Simulation summary

## Ag2 Ga1 In1 O4 (P2/m, No. 10), superlattice period 1 + 1
PBEsol results
ΔE_f: -1.19 eV/atom

## MoBO4 (I-4)
HSE06 results
remark: doubtful: it includes the strain energy of another functional's geometry
ΔE_f: -2.03 eV/atom

## Co2GaGe (Fm-3m)
WC results
ΔE_f: -0.22 eV/atom

## Ga4 S1 Se4 Te1 (Pmm2, No. 25), superlattice period 2 + 2
PBEsol results
ΔE_f: -0.52 eV/atom

## TiMgGa (P63/mmc)
r²SCAN+D3(BJ)-ATM results
ΔE_f: -0.23 eV/atom

## Br4 H2 Lu1 Sc1 (P3̄m1, No. 164), superlattice period 2 + 2
vdW-DF-C09 results
remark: doubtful: it includes the strain energy of another functional's geometry
ΔE_f: -1.89 eV/atom

## As1 Bi1 In2 (P4̄m2, No. 115)
r2SCAN results
ΔE_f: -0.19 eV/atom

## TaTiSi2 (P21/m), 4 + 4 superlattice
SCAN results
remark: doubtful: it includes the strain energy of another functional's geometry
ΔE_f: -0.57 eV/atom

## Co2 Mg1 Sn2 Zn3 (P3m1, No. 156)
MACE-MPA-0 (machine-learned potential) results
ΔE_f: -0.04 eV/atom

## Au1 Ca2 N1 (Cmcm, No. 63)
r2SCAN results
ΔE_f: -0.93 eV/atom

## Ge1 Ir2 Sn1 (P6̄m2, No. 187), superlattice period 1 + 1
WC results
ΔE_f: -0.22 eV/atom

## C3 Mo4 (R3̄m, No. 166)
LDA results
ΔE_f: -0.02 eV/atom